RhSi (space group P2₁3), 0.2 at.% Rh-rich by r²SCAN + dilute-defect thermodynamics (remark: this method missed its lab check on diffusion in compounds) => Q_eff (E_f + Em) for diffusion via Rh vacancies at 300 °C 5.01 eV, Q_eff (E_f + Em) for diffusion via Si vacancies at 300 °C 0.77 eV, effective activation energy for diffusion via the Rh antisite-vacancy pair at 300 °C (formation + migration) 0.75 eV, effective activation energy for diffusion via the Rh interstitial at 300 °C (formation + migration) 4.23 eV, effective activation energy for diffusion via the Si interstitial at 300 °C (formation + migration) 6.69 eV
Rh₂Si (space group Pnma), 0.2 at.% Si-rich by PBEsol + dilute-defect thermodynamics (remark: the same calculation in r2SCAN missed its lab check on diffusion in compounds) => effective activation energy of Rh vacancy diffusion along the c axis at 300 °C (formation + migration) 2.36 eV, total effective activation energy Qc for diffusion parallel to the c axis by the Si antisite/vacancy defect pair at 300 °C, sum of formation and migration terms 1.71 eV, apparent activation energy for diffusion parallel to c by the Rh interstitial mechanism at 300 °C, formation and migration energies combined 5.77 eV, apparent activation energy for diffusion parallel to c by the Si interstitial mechanism at 300 °C, formation and migration energies combined 3.28 eV